r2SCAN on HSE06 geometries predicts that a defect pair of substitutional vanadium on the silicon site and an interstitial hydrogen atom in 4H-SiC (4H polytype, charge 0, spin 1, on the quasi-cubic site of Si, about Cs symmetry, nucleus: C with 3 Si at 1.84 Å and 1 V at 1.97 Å, 1.97 Å from the atom with the most spin, mean of 2 alike) (remark: in a test radical the isotropic part was over 25% off the all-electron value) has an isotropic HFCC for ¹³C of -9.39 MHz and a ¹³C anisotropic hyperfine parameter b (A∥ = a + 2b) of 1.66 MHz.